Formula & Case & Functional & Remark & Gallium 2p core-level binding energy minus its mean value in the film without defects [eV] \\
\hline
amorphous InGaZnO4 & Ga atom (neighbours O at 1.80, 1.86, 1.86 and 1.92 Å; nearest metal Ga at 2.72 Å; 2.75 Å from the defect) at an O vacancy (charge +2; the missing O was bonded to 2 Ga and 1 Zn; nearest metals Ga at 1.6 Å, Zn at 1.9 Å, Zn at 2.5 Å, Ga at 2.8 Å and Zn at 3.1 Å) & r2SCAN ΔSCF & not checked against measurements; a learned potential made the glass; includes a lasting rearrangement of the glass; without the cell's charged background, about 0.2 eV higher per unit of positive charge & 0.24 \\